Calculated properties

Calculations on SiCH2Cl3 in P21/c with r2SCAN+rVV10 yield a bulk over shear modulus of 1.56, a longitudinal sound speed of 3.02 km/s, a transverse sound speed of 1.78 km/s, a mean sound speed of 1.97 km/s, a Debye temperature of 221 K and a minimum lattice thermal conductivity of 0.52 W/(m K).
Calculations on CoNi8Cu2 in C2/m with r²SCAN (remark: metallic, and in good metals electrons carry most of the heat) yield a bulk over shear modulus of 2.23, a longitudinal sound speed of 5.98 km/s, a transverse sound speed of 3.17 km/s, a mean sound speed of 3.54 km/s, a Debye temperature of 478 K and a minimum lattice thermal conductivity of 1.4 W/(m K).
With r²SCAN, we obtain for Fe4Ir2GaGe in P-4m2 (remark: metallic, and in good metals electrons carry most of the heat) a bulk over shear modulus of 3.62, a longitudinal sound speed of 4.78 km/s, a transverse sound speed of 2.15 km/s, a mean sound speed of 2.42 km/s, a Debye temperature of 307 K and a minimum lattice thermal conductivity of 0.92 W/(m K).
With r2SCAN+U, we obtain for CuFeAlO4 in P4122 a bulk over shear modulus of 2.45, a longitudinal sound speed of 7.51 km/s, a transverse sound speed of 3.86 km/s, a mean sound speed of 4.32 km/s, a Debye temperature of 598 K and a minimum lattice thermal conductivity of 1.8 W/(m K).
Calculations on TiV2Mo in Immm with r²SCAN (remark: metallic, and in good metals electrons carry most of the heat) yield a bulk over shear modulus of 2.61, a longitudinal sound speed of 5.99 km/s, a transverse sound speed of 3.01 km/s, a mean sound speed of 3.38 km/s, a Debye temperature of 410 K and a minimum lattice thermal conductivity of 1.1 W/(m K).
With r2SCAN+rVV10, we obtain for TaNS in R-3m a bulk over shear modulus of 2.04, a longitudinal sound speed of 3.71 km/s, a transverse sound speed of 2.02 km/s, a mean sound speed of 2.26 km/s, a Debye temperature of 269 K and a minimum lattice thermal conductivity of 0.69 W/(m K).
Calculations on ZrP2O6F2 in P-3m1 with r2SCAN+rVV10 yield a bulk over shear modulus of 1.18, a longitudinal sound speed of 4.96 km/s, a transverse sound speed of 3.13 km/s, a mean sound speed of 3.44 km/s, a Debye temperature of 432 K and a minimum lattice thermal conductivity of 1.1 W/(m K).
With r²SCAN, we obtain for ordered LaRh2As1.5P0.5 in P-4m2 (remark: metallic, and in good metals electrons carry most of the heat) a bulk over shear modulus of 2.46, a longitudinal sound speed of 4.96 km/s, a transverse sound speed of 2.55 km/s, a mean sound speed of 2.85 km/s, a Debye temperature of 323 K and a minimum lattice thermal conductivity of 0.81 W/(m K).